c-Si, oxygen interstitial complexed with the nitrogen interstitial (Oᵢ–Nᵢ), minimum-energy configuration at every charge state; HSE (remark: a charge isn't stable at this strain); formation energy relative to the unstrained crystal at -2% biaxial strain in the (001) plane, most stable orientation, defect charge -1, Fermi energy at the valence band edge: -300 meV; formation energy relative to the unstrained crystal at +2% biaxial strain in the (001) plane, most stable orientation, defect charge -1, Fermi energy at the valence band edge: -544 meV
3C-SiC [F-43m], B on C's site next to interstitial H, in its lowest form at each charge; HSE (remark: a charge isn't stable at this strain; not checked against measurements); formation energy relative to the unstrained crystal at -2% biaxial strain in the (001) plane, most stable orientation, defect charge +1, Fermi energy at the valence band edge: 215 meV; formation energy relative to the unstrained crystal at +2% biaxial strain in the (001) plane, most stable orientation, defect charge +1, Fermi energy at the valence band edge: -119 meV; formation enthalpy change of the defect in charge state +1 with uniaxial loading along [110] to -1% strain, preferred orientation, Fermi energy at the valence-band edge: 82 meV; formation enthalpy change of the defect in charge state +1 with uniaxial loading along [110] to +1% strain, preferred orientation, Fermi energy at the valence-band edge: -73 meV
B3 AlAs, hydrogen interstitial complexed with a vacant arsenic site (Hᵢ–Vac_{As}), minimum-energy configuration at every charge state; HSE (remark: a charge isn't stable at this strain; not checked against measurements); formation energy relative to the unstrained crystal at -2% biaxial strain in the (001) plane, most stable orientation, defect charge -1, Fermi energy at the valence band edge: -308 meV
zinc-blende SiGe [F-43m], vacancy of Si next to interstitial H, an ordered alloy, in its lowest form at each charge; HSE (remark: it may have changed its form; a charge isn't stable at this strain; not checked against measurements); formation energy relative to the unstrained crystal at -2% biaxial strain in the (001) plane, most stable orientation, defect charge +1, Fermi energy at the valence band edge: -211 meV
zincblende GaAs [F-43m], vacant arsenic site complexed with boron substituting for gallium (VAs–BGa), minimum-energy configuration at every charge state; HSE (remark: a charge isn't stable at this strain); formation energy relative to the unstrained crystal at -2% biaxial strain in the (001) plane, most stable orientation, defect charge +3, Fermi energy at the valence band edge: 275 meV
diamond (C), substitutional titanium impurity (TiC), minimum-energy configuration at every charge state; HSE (remark: a doubtful electronic state; a charge isn't stable at this strain); formation energy relative to the unstrained crystal at -2% biaxial strain in the (001) plane, most stable orientation, defect charge +1, Fermi energy at the valence band edge: 1242 meV; formation energy relative to the unstrained crystal at +2% biaxial strain in the (001) plane, most stable orientation, defect charge +1, Fermi energy at the valence band edge: -959 meV; formation enthalpy change of the defect in charge state +1 with uniaxial loading along [110] to -1% strain, preferred orientation, Fermi energy at the valence-band edge: 218 meV
zinc-blende InP [F-43m], vacancy of P next to interstitial H, in its lowest form at each charge; HSE (remark: it may have changed its form); formation energy relative to the unstrained crystal at -2% biaxial strain in the (001) plane, most stable orientation, defect charge +2, Fermi energy at the valence band edge: 150 meV